Calculated properties

MgSn4ZnO6, neutral Va_Sn center (site 1 of 4) in a sheet, 36-atom supercell
functional: r2SCAN+D3(BJ)
remark: doubtful
electron affinity: 4.4 eV

beta-NaBH4 in P42/nmc, (001) slab, thickness t = 11.6 Å
functional: TPSS
electron affinity: 0.8 eV

tetragonal TlS in I4/mcm, (100) surface, 7.7 Å film
functional: DFT (PBEsol)
electron affinity: 4.4 eV

TiSn2S6 in P-31m, sheet, 2 layers
functional: rev-vdW-DF2
electron affinity: 6.4 eV